{"compound": "C12H10MnN2O6", "space_group": "C2/c", "method": "r²SCAN+rVV10", "nearest-neighbour H–O distance [Å]": 0.98, "nearest-neighbour H–C distance [Å]": 1.08, "nearest-neighbour C–O distance [Å]": 1.26, "nearest-neighbour N–C distance [Å]": 1.33, "shortest C–C bond length [Å]": 1.38, "nearest-neighbour Mn–O distance [Å]": 2.13}
{"compound": "C3H5N2NaO4S", "space_group": "P21/c, monoclinic", "method": "r²SCAN+rVV10 shifted to the HSE06 gap", "refractive index along the b axis at 589 nm": 1.60, "refractive index at 589 nm normal to the ab plane": 1.65, "refractive index along the a axis at 589 nm": 1.73}
{"compound": "Co2Ni3Pt", "space_group": "R-3m, rhombohedral", "method": "DFT-r2SCAN", "Co-projected spin moment magnitude from a calculation with spin-orbit coupling [Bohr magnetons]": 2.07, "Ni-projected spin moment magnitude from a calculation with spin-orbit coupling [Bohr magnetons]": 0.83, "Pt-projected spin moment magnitude from a calculation with spin-orbit coupling [Bohr magnetons]": 0.35, "total spin magnetization with SOC [μB per formula unit]": 6.50}
{"compound": "CuPO3F·2H2O", "space_group": "P21/c, monoclinic", "method": "r²SCAN+rVV10", "shear elastic modulus [GPa]": 16.3, "modulus of elasticity [GPa]": 42.3, "Poisson's ratio (μ)": 0.29, "density [g/cm3]": 2.74, "bulk modulus of elasticity [GPa]": 33.6, "universal elastic anisotropy index": 2.3}